DFT results

Si–O bond cleavage by aqueous OH⁻ in the low-k organosilicate cluster model Si(CH3)(OH)2-OSiH3 (4 further explicit waters, etchant at 1 mol/L, associative path) was studied in ωB97M-V/SMD//B3LYP-D4 (remark: this method missed its lab check), where its Gibbs free energy of activation ΔG‡ at 25 °C for the greatest climb from the reactants or any previously reached minimum equals 63.0 kJ/mol, its log10 of the pseudo-first-order Eyring rate constant per bond in s⁻¹ at 25 °C and 1 mol/L etchant equals 1.8 and its log10 of the bimolecular Eyring rate constant per bond (L mol⁻¹ s⁻¹, 25 °C, dilute limit) equals 4.3.
Within LAK on r²SCAN geometries, a Zn atom (bonded to 4 O at 1.88 to 2.00 Å) in amorphous oxide with a metal composition of In:Ga:Zn = 4:1:1 (defect-free, quenched sample 5) (remark: such values missed their lab check; a learned potential made the glass) is found to have an electric quadrupole interaction constant C_Q(⁶⁷Zn) of -20.0 MHz.
The carbon-titanium pair (CSi–TiSi) in 4H-SiC (4H polytype, charge -1, C1 symmetry, local vibrational mode: the 2nd highest of 5, mostly of atoms other than the defect's C, in a phonon gap) was studied in DFT (r2SCAN) (remark: its lab check passed, but had no case like this), where its harmonic vibrational frequency equals 707 cm^-1, its harmonic frequency calculated in the 96-atom host supercell with one k-point equals 705 cm^-1, its vibrational frequency in the harmonic approximation with the defect's C labelled as ¹³C rather than ¹²C equals 706 cm^-1 and its ω_harm (¹²C → ¹³C at one C 1.66 Å from defect C) equals 697 cm^-1.
Al(CH3CH(CH2)CH3)3* → Al(CH3CH(CH2)CH3)2* + CH3CH(CH2)CH3* over NiAl(110), Al/Ni-terminated, at 1.8 preadsorbed CH2CHCH2 per nm² (1.64 nm² cell) was studied in optB88-vdW//rev-vdW-DF2 (remark: the same calculation in rev-vdW-DF2 missed its lab check on clean surfaces' barriers; the barrier may be too high, as the path starts above the reactants' lowest state; the saddle has no imaginary mode on a rigid slab; the layer rearranges into a higher form than its reference, and a lower one may exist; the clean surface's value is doubtful), where its ETS(covered) − ETS(clean), both relative to the gas phase equals 0.17 eV.
Within r²SCAN+rVV10, an I atom (bonded to Hf) of intact adsorbed HfI4 on pristine p(2×2)-reconstructed Ge(100) with buckled dimers (coverage 0.78 per nm²) is found to have an I–Hf bond length of 2.71 angstrom and a vertical distance above the highest heavy atom of the adsorbate-free surface of 4.7 angstrom.
SiGe (F-43m) with V on 3.12% of the Si sites (7.3×10²⁰ cm⁻³) (ordered alloy, periodic array of neutral dopants, at the undoped r2SCAN lattice, no spin-orbit coupling) was studied in HSE06 on r²SCAN geometries (remark: not checked against measurements), where its energy of the L-point electron valley measured from the conduction-band edge, without doping equals 0.427 eV and its dopant-induced change in the L-valley offset from the conduction band edge equals 0.017 eV.
Within r²SCAN on HSE06 geometries, the hafnium-lanthanum pair (HfAl–LaAl) in alpha-Al2O3 (R-3c) (charge 0, spin 1/2, about C3 symmetry, nucleus: Al with 6 O at 1.82 to 1.99 Å, 2.89 Å from the atom with the most spin, mean of 3 alike) is found to have a ²⁷Al CQ of 4.03 MHz and an integrated spin magnetization in the atom's Voronoi volume of 0.002 electrons.
Within ωB97M-V/C-PCM//B3LYP-D4, Si–O bond cleavage in Si(OH)F2-OSiH3 (a cluster model of SiO2) by H3PO4 in aqueous solution (6 further explicit waters, etchant at 1 mol/L, associative path) (remark: this method missed its lab check; in ωB97M-V/SMD it lies below a neighboring minimum, so is no barrier from that side) is found to have a G_rel of the 2nd TS (H transfer, 25 °C, reference: reactants at infinite separation) of 68.1 kJ/mol and a free energy of the third transition state (Si-O bond breaking) with respect to the isolated reactants at 25 °C of 70.7 kJ/mol.